Calculated properties

r2SCAN meta-GGA run on LiCo2IO6 (space group R3, no. 146) finished: theoretical lowest direct bandgap = 1.213 eV
vdW-DF3-opt1 run on rock salt thallous bromide (space group Fm-3m, no. 225) finished: theoretical lowest direct bandgap = 1.884 eV [expt.: TlBr (Pm-3m): smallest direct gap = 3.02 eV]
HSE06 hybrid DFT run on calcium lead sulfide CaPb4S5 (space group Immm, no. 71) finished: theoretical lowest direct bandgap = 1.414 eV
SCAN run on lithium beryllium silicide Li2BeSi (space group F-43m, no. 216) finished: theoretical lowest direct bandgap = 1.268 eV